HfN(100) slab, initially bare, with F surface coverage of 2.5 atoms per square nanometre (surface unit cell of 0.81 nm²) was studied in r2SCAN+rVV10 (remark: from a provisional projection), where its mean F-Hf ICOHP for added fluorine bonded to 1 Hf equals -6.87 eV and its mean F-Hf bond order (ICOBI) for added F bonded to 1 Hf equals 0.78.